r2SCAN+U run on Cr2O(PO4) in C2/c finished: me* (DOS) = 5.1 m_0, effective conduction band density of states (300 K) = 2.9e+20 cm^-3, ΔE to next CB (same spin) = 0.24 eV, effective mass of holes = 12 m_0, DOS effective mass m*_DOS (holes) = 15 m_0, effective density of states for holes at T = 300 K = 1.5e+21 cm^-3